When a gain peak (mostly the O-H stretch of hydrogen-bonded OH bonded to Si) in the infrared difference spectrum (after less before, reacting groups only, field normal to the surface, 20 cm-1 line width) of the step Zr-O-H* + Hf(NMe2)4 → Zr-O-Hf(NMe2)3* + HNMe2 (earlier: ZrCl4 binds at O-H and loses Cl as HCl, then H2O replaces the grafted group's Cl with OH, releasing HCl (three times)) on α-cristobalite SiO₂(101) surface with 4.9 single silanol groups per nm² (supercell cross-section 1.6 nm²) is calculated with r2SCAN+rVV10 (remark: such values missed their lab check in r2SCAN+rVV10; the product may have lower forms), the harmonic vibrational frequency is 2192 cm^-1.